First-principles data

r2SCAN meta-GGA run on Co2Rh3Pt3 (Pmmm) finished: ρλ along the worst axis = 7.32 ×10⁻¹⁶ Ω m², transport spin polarization = 13 %
r2SCAN meta-GGA run on La4AgGa3 (P4/mmm) finished: ρλ along the worst axis = 29.4 ×10⁻¹⁶ Ω m²
r2SCAN meta-GGA run on Y3Au2In4 (C2/m) finished: ρλ along the worst axis = 36.4 ×10⁻¹⁶ Ω m²
r2SCAN meta-GGA run on Rb2Au3 (Immm) finished: ρλ along the worst axis = 77.5 ×10⁻¹⁶ Ω m²
r2SCAN meta-GGA run on Ca2Pt3Ga5 (Ibam) finished: ρλ along the worst axis = 39.5 ×10⁻¹⁶ Ω m²
r2SCAN meta-GGA run on YRh2Ga3 (P6/mmm) finished: ρλ along the worst axis = 18.8 ×10⁻¹⁶ Ω m²
r2SCAN meta-GGA run on Sr3Ag2In4 (C2/m) finished: ρλ along the worst axis = 46.4 ×10⁻¹⁶ Ω m²
r2SCAN meta-GGA run on ScMg2Rh (I4/mmm) finished: ρλ along the worst axis = 17.9 ×10⁻¹⁶ Ω m²